{"compound": "nitrogen substituting for oxygen in amorphous InGaZnO4 generated with a cooling rate of 270 K/ps", "system": "at the oxygen site bound to gallium at 1.83 and 1.99 Å and to indium at 2.21 and 2.45 Å prior to defect formation", "method": "DD-PBE0", "remark": "a learned potential made the glass; not checked against measurements, and a related check on crystals missed; one site in one model; may include the glass's own relaxation", "transition level below conduction band (+1/-1) [eV]": 1.48, "transition level above valence band (+1/-1) [eV]": 1.81}